Crystal  Symmetry  Case  Functional  Remark  ZPE-uncorrected E_bind(Cl_i–vacancy) with attraction taken as positive [eV]  Vacancy trapping energy of interstitial chlorine with zero-point correction (positive when trapping is favorable) [eV]
TiN (titanium nitride)  Fm-3m, cubic  bound Cl–vacancy pair, with the vacancy on the N site,, Cl adjacent to 6 Ti and 12 N  DFT (r2SCAN)  not checked against measurements; the small cell strains the interstitial, raising its energy  7.02  7.02